Calculated properties

## Hg₄Mg₃Si₃S₁₃ (P-43n, cubic)
r²SCAN+rVV10 results
formation energy: -0.67 eV/atom

## Mo₂Ti₂N₅ (C2/m, monoclinic)
DFT-r2SCAN results
formation energy: -1.12 eV/atom

## TlAs (P-3m1, trigonal)
r²SCAN+rVV10 results
formation energy: 0.03 eV/atom

## Pb₃Zr₄C₃ (R-3m, rhombohedral)
DFT-r2SCAN results
formation energy: -0.71 eV/atom

## BAs₃O₆ (P1, triclinic)
DFT-HSE06 results
formation energy: -1.51 eV/atom

## Zr₁₆Al₅N₁₂ (Pmma, orthorhombic)
DFT-r2SCAN results
formation energy: -1.54 eV/atom

## Li2CuAl4Si2 (I4/mmm)
DFT-r2SCAN results
formation energy: -0.19 eV/atom

## hexagonal close-packed zinc metal, no spin
DFT-r2SCAN results
formation energy: 0.00 eV/atom

## IrGaPr₂O₆ (P2₁/c, monoclinic)
DFT-r2SCAN results
formation energy: -2.54 eV/atom

## Al₂SiO₅ (C2/c, monoclinic)
r²SCAN+rVV10 results
formation energy: -3.19 eV/atom
measured: Al2SiO5 (sillimanite, Pnma): formation enthalpy -2587.8 kJ/mol, or -3.3525 eV/atom (298 K)

## orthorhombic VSmO₃
r²SCAN+U results
formation energy: -3.26 eV/atom

## Ti₄Sc₂Ba₆O₁₇ (P6₃/mmc, hexagonal)
DFT-HSE06 results
formation energy: -3.29 eV/atom